{"compound": "ordered BeSiAs1.5P0.5", "space_group": "#5", "method": "r²SCAN", "RMS atomic displacement (Be, a axis, 298 K) [Å]": 0.088, "root-mean-square displacement of beryllium atoms along b at 298 K [Å]": 0.088, "r.m.s. amplitude of thermal vibration of Be along the c-axis at T = 298 K [Å]": 0.088, "RMS atomic displacement (Si, a axis, 298 K) [Å]": 0.073, "root-mean-square displacement of silicon atoms along b at 298 K [Å]": 0.074, "r.m.s. amplitude of thermal vibration of Si along the c-axis at T = 298 K [Å]": 0.074}
{"compound": "GeF2", "space_group": "P212121", "method": "r2SCAN+rVV10", "RMS atomic displacement (Ge, a axis, 298 K) [Å]": 0.136, "root-mean-square displacement of germanium atoms along b at 298 K [Å]": 0.139, "r.m.s. amplitude of thermal vibration of Ge along the c-axis at T = 298 K [Å]": 0.132, "RMS atomic displacement (F, a axis, 298 K) [Å]": 0.179, "root-mean-square displacement of fluorine atoms along b at 298 K [Å]": 0.161, "r.m.s. amplitude of thermal vibration of F along the c-axis at T = 298 K [Å]": 0.164}